| compound | symmetry | system | theory | remark | on-site force constant of W along the softest direction [eV/Å²] | on-site force constant of W along the intermediate principal axis [eV/Å²] | on-site force constant of W along the stiffest direction [eV/Å²] |
|---|---|---|---|---|---|---|---|
| 3C-SiC | F-43m | tungsten-for-silicon substitution, charge state +1, 1 unpaired electron | r2SCAN meta-GGA | the force constants are rough | 26.0 | 26.0 | 39.9 |